r2SCAN+rVV10 predicts that a neutral missing Ni atom (v$_{Ni}$) (site 3 of 3) in calcium nickel phosphide (Ca$_{2}$Ni$_{3}$P$_{4}$) in P$\bar{4}$m2, No. 115 (36-atom cell, from the pure elements) has a ΔE$_{f}$ of 1.3 eV.